First-principles data

* NaZn₃InTe₅ (No. 198): r2SCAN+rVV10 shear modulus 19 GPa, Young's modulus 49 GPa
* Pd₆Hg₂Sb (No. 65): r²SCAN shear modulus 38 GPa, Young's modulus 104 GPa
* TaTe₂ (No. 12): r2SCAN+D4 shear modulus 25 GPa, Young's modulus 63 GPa
* GdAsO3 (Pnma): r²SCAN shear modulus 42 GPa, Young's modulus 111 GPa
* NaZr3N4 (R-3m): r²SCAN shear modulus 102 GPa, Young's modulus 253 GPa
* Na8Bi3Nb4SbO24 (R3): r²SCAN shear modulus 37 GPa, Young's modulus 96 GPa
* AuGa₃As₂Te₂ (No. 115): r²SCAN shear modulus 28 GPa, Young's modulus 73 GPa
* Pt₈PTe₇ (No. 115): r²SCAN shear modulus 13 GPa, Young's modulus 37 GPa